Simulation summary

We ran a learned potential, on a structure that the potential relaxed and DFT didn't on Hf2O5Sr [No. 14] and found that its mean atomic volume of the structure optimised with a machine-learned potential and not with DFT is 11.50 Å³/atom, its MLIP formation energy (MLIP-relaxed structure, no DFT relaxation) is -3.721 eV/atom and its energy relative to competing phases from a machine-learning potential, on a geometry optimized with the potential but not with DFT is 89 meV/atom.
When AlB23Si5 [No. 1] is calculated with a learned potential, on a structure that the potential relaxed and DFT didn't, the mean atomic volume of the structure optimised with a machine-learned potential and not with DFT is 9.68 Å³/atom, the MLIP formation energy (MLIP-relaxed structure, no DFT relaxation) is -0.012 eV/atom and the energy relative to competing phases from a machine-learning potential, on a geometry optimized with the potential but not with DFT is 24 meV/atom.